DFT results

compound & method & remark & σ of the lowest single-hop energy barrier over sites, metal-bound H → hydroxyl, charge -1 [eV] \\
\hline
H interstitial in low-density amorphous InGaZnO$_{4}$ (5.24 g/cm³) & DFT-HSE06 & a learned potential made the glass; not checked against measurements; in r2SCAN it would probably ionise first at some sites; a larger cell would probably lower r2SCAN's barrier at some sites & 0.44 \\